{"compound": "ScMgRh5P2", "space_group": "P4/mmm", "method": "r2SCAN", "shear modulus [GPa]": 84.3, "Young's modulus [GPa]": 219, "Poisson ratio": 0.30, "density [g/cm³]": 8.14, "hydrostatic bulk modulus [GPa]": 181, "universal anisotropy index": 0.19}
{"compound": "Al3CuHf3Si2", "space_group": "No. 189", "method": "r2SCAN", "shear modulus [GPa]": 83.6, "Young's modulus [GPa]": 210, "Poisson ratio": 0.26, "density [g/cm³]": 8.44, "hydrostatic bulk modulus [GPa]": 143, "universal anisotropy index": 0.33}
{"compound": "InAu2SbSe4", "space_group": "No. 1", "method": "r2SCAN+rVV10", "shear modulus [GPa]": 7.4, "Young's modulus [GPa]": 20.2, "Poisson ratio": 0.36, "density [g/cm³]": 6.98, "hydrostatic bulk modulus [GPa]": 21.2, "universal anisotropy index": 6.9}
{"compound": "Al3AuRu2", "space_group": "No. 65", "method": "r2SCAN", "shear modulus [GPa]": 112, "Young's modulus [GPa]": 282, "Poisson ratio": 0.26, "density [g/cm³]": 9.57, "hydrostatic bulk modulus [GPa]": 199, "universal anisotropy index": 0.03}